rev-vdW-DF2 run on SiClOCH3* dissociation to CH3O* and SiCl* on the Si termination of ZrSi2(021) (c < a < b setting) (remark: the barrier may be too low, as DFT didn't follow the whole path) finished: d_TS(O-Si), breaking bond = 2.56 Å, modulus of the imaginary harmonic frequency of the transition structure on a rigid slab = 59 cm⁻¹, transition-state net Bader charge of the adsorbate = -0.93 e, ΔE_ZPE‡ for the forward reaction = -0.02 eV